r2SCAN meta-GGA predicts that a scandium substitutional on zirconium next to a niobium substitutional on zirconium in m-ZrO2 (net charge 0 e) (remark: such values missed their lab check) has a ΔE_B(O 1s) w.r.t. perfect bulk (initial-state approx., 1 atom, 3.0 Å from defect center) of 0.15 eV, a ΔE_B(O 1s) w.r.t. perfect bulk (initial-state approx., 1 atom, 3.2 Å from defect center) of 0.32 eV, a ΔE_B(O 1s) w.r.t. perfect bulk (initial-state approx., 1 atom, 3.6 Å from defect center) of 0.31 eV, a ΔE_B(O 1s) w.r.t. perfect bulk (initial-state approx., 1 atom, 3.8 Å from defect center) of -0.22 eV, a ΔE_B(O 1s) w.r.t. perfect bulk (initial-state approx., 1 atom, 4.0 Å from defect center) of -0.23 eV and a ΔE_B(O 1s) w.r.t. perfect bulk (initial-state approx., 1 atom, 4.1 Å from defect center) of 0.01 eV.
r2SCAN meta-GGA predicts that a strontium substitutional on hafnium next to a barium substitutional on hafnium in baddeleyite-type HfO2 (O site (3 × Hf, 2.04–2.14 Å), q = -2) (remark: such values missed their lab check) has an O 1s core-electron binding energy shift ΔCEBE referenced to defect-free bulk (initial-state model, mean of 2 atoms at a distance of 3.2 Å from the defect centre) of -0.88 eV, a ΔE_B(O 1s) w.r.t. perfect bulk (initial-state approx., 1 atom, 3.5 Å from defect center) of -0.83 eV, a ΔE_B(O 1s) w.r.t. perfect bulk (initial-state approx., 1 atom, 3.7 Å from defect center) of -0.78 eV, a ΔE_B(O 1s) w.r.t. perfect bulk (initial-state approx., 1 atom, 3.9 Å from defect center) of -0.81 eV, a ΔE_B(O 1s) w.r.t. perfect bulk (initial-state approx., 1 atom, 4.1 Å from defect center) of -0.69 eV and a ΔE_B(O 1s) w.r.t. perfect bulk (initial-state approx., 1 atom, 4.3 Å from defect center) of -0.64 eV.